First-principles data

clean Mo(110) surface, surface Mo atom (bonded to 10 Mo, and to F of the adsorbate; level with the adsorbate-free surface's top heavy atom; one of 5 alike) beside the adsorbed product of the step WF6 → WF5* + F*, coverage 0.89 per nm²; PBEsol ΔSCF on r²SCAN+rVV10 geometries (remark: its lab check passed, but had no case like this; the product may have lower forms); BE(Mo 3d5/2) relative to the Fermi edge with single-line experimental calibration: 227.77 eV; Mo 3d5/2 chemical shift referenced to the substrate's own Mo 3d5/2 line: -0.12 eV